First-principles data

DFT (r2SCAN) run on AlGa2BP3Sb in P3m1, m/n superlattice, m = 1, n = 1 finished: cell volume per atom = 20 Å3/atom